Computed values

Cu2GaAlO4 (C2/m), (010) surface, 4.4 Å film by DFT-PBE -> average nearest-neighbor distance 1.841 Å, height difference between the highest and lowest nuclei in the film 3.093 Å, minimum atomic pair distance r_min 1.769 Å
CdZnSb3I (Cc), (010) surface, 5.0 Å film by DFT (LDA) -> average nearest-neighbor distance 2.668 Å, height difference between the highest and lowest nuclei in the film 3.242 Å, minimum atomic pair distance r_min 2.544 Å